Simulation summary

## Cu$_2$FeAlO$_4$ (space group P$\bar{3}$m1), (11$\bar{2}$0) facet, 7.0 Å thick film
HSE results
largest local spin magnetic moment μ$_{spin}$: 4.137 μB